Simulation summary

compound	symmetry	method	hole eff. mass (directional harmonic avg.) [m₀]
ZnHgMg2Se4	I-42m, #121	hybrid DFT (HSE06)	0.362